{"compound": "a-SiO2 (4.1 OH/nm²)", "system": "RuO4 adsorbed on a full inhibitor layer of butyl(dimethylamino)dimethylsilane (bound by SiMe2(nBu)(NMe2) + H* → SiC6H15* + C2H7N; 2.1 per nm²), less one molecule per cell,, 1.45 nm² surface unit cell, gas-phase pressure of 10 Pa", "method": "transition-state theory on rev-vdW-DF2//r2SCAN+rVV10", "remark": "not checked against measurements; one patch of a glass that a learned potential made; the slab has a lower form; with estimated vibrations", "log10 of the equilibrium fractional coverage by the intact molecule at 250 °C, ignoring reactions": -8.5}
{"compound": "bare W(110)", "system": "pentakis(dimethylamido)tantalum adsorbed on a full inhibitor layer of aniline (bound by aniline → C6H6N* + ½ H2; 2.0 per nm²), less one molecule per cell,, 1.48 nm² cell, gas at 10 Pa", "method": "transition-state theory on rev-vdW-DF2//r2SCAN+rVV10", "remark": "not checked against measurements; with estimated vibrations", "log10 of the equilibrium fractional coverage by the intact molecule at 250 °C, ignoring reactions": -6.8}
{"compound": "bare Ru(0001)", "system": "benzoic acid adsorbed, 1.01 nm² cell, gas at 10 Pa", "method": "transition-state theory on rev-vdW-DF2//r2SCAN+rVV10", "remark": "this method missed its lab check on desorption", "log10 of the equilibrium fractional coverage by the intact molecule at 250 °C, ignoring reactions": 0.0}
{"compound": "clean, unfunctionalized surface of amorphous HfO2", "system": "MoOCl4 adsorbed, 1.19 nm² surface unit cell, gas-phase pressure of 10 Pa", "method": "transition-state theory on r2SCAN+rVV10", "remark": "one patch of a glass that a learned potential made; the adsorbed molecule has a nearly broken bond", "log10 of the equilibrium fractional coverage by the intact molecule at 250 °C, ignoring reactions": 0.0}
{"compound": "amorphous Si3N4 with 4.3 NH2 and 4.3 NH per nm²", "system": "HfCl4 adsorbed on a full inhibitor layer of dichlorodimethylsilane (bound by SiMe2Cl2 + H* → SiC2H6Cl* + HCl; 2.6 per nm²), less one molecule per cell,, 1.16 nm² cell, gas at 10 Pa", "method": "transition-state theory on optB88-vdW//r2SCAN+rVV10", "remark": "not checked against measurements; one patch of a glass that a learned potential made; the slab has a lower form; with estimated vibrations", "log10 of the equilibrium fractional coverage by the intact molecule at 250 °C, ignoring reactions": 0.0}
{"compound": "bare Cu(111)", "system": "bis(cyclopentadienyl)cobalt adsorbed on a full inhibitor layer of butanethiol (bound by BuSH → C4H9S* + ½ H2; 6.1 per nm²), less one molecule per cell,, 1.48 nm² cell, gas at 10 Pa", "method": "transition-state theory on optB88-vdW//r2SCAN+rVV10", "remark": "not checked against measurements; with estimated vibrations", "log10 of the equilibrium fractional coverage by the intact molecule at 250 °C, ignoring reactions": -6.6}
{"compound": "pristine (100) surface of TiN", "system": "bis(ethylbenzene)molybdenum adsorbed on a full inhibitor layer of 3-hexyne (bound by hexyne → C6H9* + ½ H2; 2.8 per nm²), less one molecule per cell,, 1.78 nm² surface unit cell, gas-phase pressure of 10 Pa", "method": "transition-state theory on r2SCAN+rVV10", "remark": "not checked against measurements; a structure isn't fully relaxed; with estimated vibrations", "log10 of the equilibrium fractional coverage by the intact molecule at 250 °C, ignoring reactions": -5.3}
{"compound": "Mo(110) (clean surface)", "system": "bis(tert-butylimido)bis(dimethylamido)molybdenum adsorbed on a full inhibitor layer of (dimethylamino)trimethylsilane (bound by SiMe3(NMe2) → SiC5H14N* + ½ H2; 2.0 per nm²), less one molecule per cell,, 1.54 nm² surface unit cell, gas-phase pressure of 10 Pa", "method": "transition-state theory on optB88-vdW//r2SCAN+rVV10", "remark": "not checked against measurements; with estimated vibrations", "log10 of the equilibrium fractional coverage by the intact molecule at 250 °C, ignoring reactions": 0.0}
{"compound": "amorphous Al2O3 with 7.2 OH per nm²", "system": "WOCl4 adsorbed, 1.11 nm² cell, gas at 10 Pa", "method": "transition-state theory on ωB97M-V//r2SCAN+rVV10", "remark": "not checked against measurements; includes a surface proton's move; one patch of a glass that a learned potential made; the slab has a lower form", "log10 of the equilibrium fractional coverage by the intact molecule at 250 °C, ignoring reactions": 0.0}